Calculated properties

O2 Se1 Sn1 Ti1 (Pmm2), P = 5 GPa
functional: optB88-vdW
remark: doubtful: it relaxed to a cell whose proportions differ from the given one's by over 8%
volume: 17 Å³/atom

C1 Ge1 Si1 Sn1 (Pm), (010) in-plane biaxial strain of -1.5%
functional: PBEsol
longest Si–neighbour distance in the first coordination sphere: 1.884 Å
ε_zz (z normal to the (010) plane): 0.894 %

wurtzite SnC (P6_3mc), (0001) in-plane biaxial strain of +0.75%
functional: GLLB-SC
hole effective mass m_h* harmonically averaged over directions: 0.152 mₑ

C1 Si3 (P-4m2)
functional: PET-OMat-S (machine-learned potential)
VRH shear modulus G: 75.67 GPa
E_VRH: 188.6 GPa
second-order elastic constant C11: 202.3 GPa
second-order elastic constant C12: 58.82 GPa
second-order elastic constant C13: 96.11 GPa
second-order elastic constant C33: 216.1 GPa